compound & symmetry & system & method & static frequency of the lowest Γ-point optical phonon at room temperature from SCPH with a machine-learned potential [cm^-1] \\
\hline
Rb3LaF6 & R3 & temperature: 300 & PET-MAD, anharmonic (SCPH), static frequency at 300 K, on a structure that the potential relaxed and DFT didn't & 30 \\